Calculated properties

InGaAlSb3 (space group P63mc) by r²SCAN → elastic Debye temperature 245.8 K
Ca2TiSnO6 (space group P4/mmm) by LDA (remark: without LO-TO splitting) → highest zone-center phonon 873 cm⁻¹
α-GaN by HSE06 → computed smallest direct gap 2.764 eV; vs expt.: band gap 3.44 eV (wurtzite, 300 K)
C40 CrSi2 (space group P6222), at 1.5 GPa by PET-OMAD-S (machine-learned potential) → lowest optical phonon at the zone centre (negative if imaginary) 193.2 cm⁻¹
GeZrSi$_2$O$_8$ (space group I$\bar{4}$m2) by PBE → lowest optical phonon at the zone centre (negative if imaginary) -64.96 cm⁻¹
InAu2Sb (space group P-6m2) by SevenNet-0 (machine-learned potential) → lowest optical phonon at the zone centre (negative if imaginary) 37.24 cm⁻¹
Ga3Al2N2As3 (space group R3m), -0.75% uniaxial strain along [0001] by MACE-MPA-0 (machine-learned potential) → energy relative to the unstrained cell 0.458 meV/atom, uniaxial stress, positive in tension -1.079 GPa
Ga4Se3Te3 (space group C2) by HSE06@PBE → computed smallest direct gap 1.172 eV
Ta$_2$Nb$_2$WSi$_5$ (space group R$\bar{3}$m) by PET-OMat-S (machine-learned potential) → bulk modulus 152 GPa
CsTlF$_2$ (space group P4/mmm), on the lattice of CsKF2 by r2SCAN+D3(BJ) → computed band gap 3.31 eV
AlB$_2$N$_2$P (space group Cm) by GW (G0W0 from PBE) → computed band gap 2.36 eV
Bi$_2$InN$_3$ (space group P$\bar{3}$m1) by PET-OMat-S (machine-learned potential) → bulk modulus 137 GPa
FeNi$_2$ (space group I4/mmm) by rev-vdW-DF2 → formation energy -0.04 eV per atom
InI, two-dimensional structure, +0.5% uniaxial strain in its plane, at right angles to a shortest lattice vector by HSE06 → computed smallest direct gap 2.790 eV
HfZrN2 (space group P4/nmm), +2% biaxial strain in the (001) plane by PBE → strain normal to the (001) plane -0.880 %
Fe$_2$Ni (space group P$\bar{3}$m1), -3.6% biaxial strain in the (0001) plane by WC → magnetic moment 1.85 μB per atom
tetragonal HfO$_2$, +1.2% uniaxial strain along [001] by HSE06@PBE → computed smallest direct gap 6.529 eV; vs expt.: unstrained HfO2 (phase not stated): smallest direct gap 5.9 eV
IrPtSi$_2$ (space group Pmn2$_1$) by PBEsol (remark: doubtful: it includes the strain energy of another functional's geometry) → formation energy -0.79 eV per atom
Pb$_2$ZrSnO$_6$ (space group Pmm2), +1% biaxial strain in the (001) plane by HSE06@PBE → computed band gap 3.42 eV
TiSiO$_4$ (space group Cmmm), +2% biaxial strain in the (001) plane by PBE → longest distance from O to its first shell of neighbours 2.075 Å, strain normal to the (001) plane -1.031 %
LuNbZr$_2$H$_6$ (space group Amm2), at 1.5 GPa by PBE → density of states within about 0.2 eV of the Fermi level 0.534 states/eV per atom
TaNbMo$_2$Co$_8$ (space group P3m1), +1% uniaxial strain along [1-100] by r²SCAN (remark: doubtful) → magnetic moment 1.22 μB per atom
LaYSe$_3$ (space group P3m1), on the lattice of LaYS3 by SCAN → computed smallest direct gap 1.690 eV
SbInSeTe2, sheet by HSE06 (remark: doubtful) → ionization energy 5.07 eV